DFT results

With DFT-PBEsol, we obtain for tetragonal HfMn₂Ni₉ (P4/mmm) a DOS within ~0.4 eV of EF of 0.958 states/eV per atom, a spin polarization ratio near the Fermi energy of 18.38 % and a highest spin moment of any atom of 3.142 Bohr magnetons.